First-principles data

Formula, Symmetry, System, Theory, Remark, Result
B3 aluminum antimonide, -, "Fe in an interstitial position (Feᵢ), defect conc. 1E20/cm3, q = +1, 3 unpaired e⁻, excl. free-carrier scattering", PBEsol (partly with r²SCAN force constants) + T-matrix and Boltzmann transport, the same calculation in r2SCAN missed its lab check on dopants that give free carriers; the defect's scattering is probably a little low; leaves out scattering by the defect's spin or reorientation; sensitive to a small gap between the defect's levels, phonon thermal conductivity at 300 K with mean free paths limited to 20 nm by boundary scattering 3.83 W/m-K; phonon thermal conductivity at 300 K with mean free paths limited to 100 nm by boundary scattering 7.69 W/m-K; phonon thermal conductivity at 300 K with mean free paths limited to 1000 nm by boundary scattering 14.0 W/m-K
3C-SiC, F-43m, "Ti on C's site, charge +1, 1 unpaired electron, Ti relaxed off the site, like an interstitial beside a vacancy, no free-carrier scattering", PBEsol (partly with r²SCAN force constants) + T-matrix and Boltzmann transport, "the same calculation in r2SCAN missed its lab check on dopants that give free carriers; the defect's scattering is probably a little low; leaves out scattering by the defect's spin or reorientation; may not be converged in the phonon mesh; from a small supercell, whose images affect the defect strongly; sensitive to a small gap between the defect's levels", "lattice heat conductivity for 1 × 10¹⁷ defects per cubic centimetre at 300 K 480 W/m-K; κ_ph (T = 300 K, n_def = 1 × 10¹⁸ cm⁻³) 458 W/m-K; lattice thermal conductivity (LTC) with 1 × 10^19 defects/cm^3 at T = 300 K 343 W/m-K; lattice heat conductivity for 1 × 10²⁰ defects per cubic centimetre at 300 K 172 W/m-K"
cubic indium oxide, -, "substitutional Cd impurity at the In site (Cd_In), In(C2) site, q = -1, without phonon-carrier scattering, n_def = 1e20 cm⁻³", PBEsol (partly with r²SCAN force constants) + T-matrix and Boltzmann transport, the same calculation in r2SCAN missed its lab check on dopants that give free carriers, lattice thermal conductivity at 300 K with defect scattering from the mass difference only 12.8 W/m-K
β-silicon nitride, P6₃/m, "substitutional Pb impurity at the Si site (Pb_Si), neutral defect, directionally averaged", HSE06 (partly with r²SCAN force constants) + T-matrix and Boltzmann transport, "the same calculation in r2SCAN missed its lab check; rough, as it's largely extrapolated to long waves; this method makes the pure crystal's conductivity far too high", "k_L (300 K, defect conc. 1e21 cm⁻³) 14.8 W/m-K"
periclase (magnesium oxide), -, "substitutional Bi impurity at the Mg site (Bi_Mg), defects of charge +3, ignoring scattering from mobile carriers", HSE06 (partly with r²SCAN force constants) + T-matrix and Boltzmann transport, the same calculation in r2SCAN missed its lab check on dopants that give free carriers; the defect's scattering is probably a little low, "lattice heat conductivity for 1 × 10¹⁷ defects per cubic centimetre at 300 K 54.8 W/m-K; κ_ph (T = 300 K, n_def = 1 × 10¹⁸ cm⁻³) 54.3 W/m-K; lattice thermal conductivity (LTC) with 1 × 10^19 defects/cm^3 at T = 300 K 50.1 W/m-K; lattice heat conductivity for 1 × 10²⁰ defects per cubic centimetre at 300 K 32.6 W/m-K; k_L (300 K, defect conc. 1e21 cm⁻³) 10.9 W/m-K"
tetragonal rutile tin dioxide, -, "substitutional C impurity at the O site (C_O), q = -1, S = 1/2, no electron-phonon scattering, orientational average", r²SCAN + T-matrix and Boltzmann transport, this method missed its lab check on dopants that give free carriers; the defect's scattering is probably a little low; leaves out scattering by the defect's spin or reorientation, "lattice heat conductivity for 1 × 10¹⁷ defects per cubic centimetre at 300 K 47.1 W/m-K; κ_ph (T = 300 K, n_def = 1 × 10¹⁸ cm⁻³) 47.1 W/m-K; lattice thermal conductivity (LTC) with 1 × 10^19 defects/cm^3 at T = 300 K 46.6 W/m-K; lattice heat conductivity for 1 × 10²⁰ defects per cubic centimetre at 300 K 42.6 W/m-K; k_L (300 K, defect conc. 1e21 cm⁻³) 27.5 W/m-K"
wurtzite GaN, P63mc, "interstitial Al, charge +1, no free-carrier scattering, 1e20 defects/cm³", HSE06 (partly with r²SCAN force constants) + T-matrix and Boltzmann transport, "the same calculation in r2SCAN missed its lab check on dopants that give free carriers; the defect's scattering is probably a little low; rough, as an atom is too loosely held to be harmonic", phonon thermal conductivity normal to the c-axis at 300 K 87.6 W/m-K; lattice thermal conductivity along the c axis at 300 K 84.7 W/m-K
zinc-blende AlP, F-43m, "interstitial F, charge -1, no free-carrier scattering, 1e20 defects/cm³", HSE06 (partly with r²SCAN force constants) + T-matrix and Boltzmann transport, "the same calculation in r2SCAN missed its lab check on dopants that give free carriers; the defect's scattering is probably a little low; rough, as an atom is too loosely held to be harmonic", phonon thermal conductivity at 300 K with mean free paths limited to 20 nm by boundary scattering 10.4 W/m-K; phonon thermal conductivity at 300 K with mean free paths limited to 100 nm by boundary scattering 19.6 W/m-K; phonon thermal conductivity at 300 K with mean free paths limited to 1000 nm by boundary scattering 30.1 W/m-K
alpha-alumina, -, "substitutional vanadium impurity at the Al site, zero charge, 2 unpaired e⁻, directional avg.", r²SCAN + T-matrix and Boltzmann transport, this method missed its lab check; leaves out scattering by the defect's spin or reorientation, "lattice heat conductivity for 1 × 10¹⁷ defects per cubic centimetre at 300 K 39.5 W/m-K; κ_ph (T = 300 K, n_def = 1 × 10¹⁸ cm⁻³) 39.5 W/m-K; lattice thermal conductivity (LTC) with 1 × 10^19 defects/cm^3 at T = 300 K 39.1 W/m-K; lattice heat conductivity for 1 × 10²⁰ defects per cubic centimetre at 300 K 36.0 W/m-K; k_L (300 K, defect conc. 1e21 cm⁻³) 25.1 W/m-K"
2H-aluminum nitride, -, "Co in an interstitial position (Coᵢ), defects of charge -1, no scattering by free electrons or holes, mean over crystal directions", r²SCAN + T-matrix and Boltzmann transport, this method missed its lab check on dopants that give free carriers; the defect's scattering is probably a little low, "lattice heat conductivity for 1 × 10¹⁷ defects per cubic centimetre at 300 K 343 W/m-K; κ_ph (T = 300 K, n_def = 1 × 10¹⁸ cm⁻³) 333 W/m-K; lattice thermal conductivity (LTC) with 1 × 10^19 defects/cm^3 at T = 300 K 273 W/m-K; lattice heat conductivity for 1 × 10²⁰ defects per cubic centimetre at 300 K 136 W/m-K; k_L (300 K, defect conc. 1e21 cm⁻³) 45.6 W/m-K"
monoclinic hafnium oxide, P2₁/c, "As in an interstitial position (Asᵢ), charge state +3, free-carrier scattering neglected, defect concentration 1 × 10²⁰ cm⁻³, directionally averaged", r²SCAN + T-matrix and Boltzmann transport, this method missed its lab check on dopants that give free carriers; the defect's scattering is probably a little low; the host's anharmonic force constants fit less well than usual, phonon thermal conductivity at 300 K with mean free paths limited to 20 nm by boundary scattering 4.21 W/m-K; phonon thermal conductivity at 300 K with mean free paths limited to 100 nm by boundary scattering 6.11 W/m-K; phonon thermal conductivity at 300 K with mean free paths limited to 1000 nm by boundary scattering 8.43 W/m-K
zinc-blende ZnSe, -, "substitutional H impurity at the Se site (H_Se), defect charge +1, H in a relaxed off-site position, scattering by free carriers excluded, 1e20 defects per cm³", PBEsol (partly with r²SCAN force constants) + T-matrix and Boltzmann transport, the same calculation in r2SCAN missed its lab check on dopants that give free carriers, lattice thermal conductivity at 300 K with defect scattering from the mass difference only 16.3 W/m-K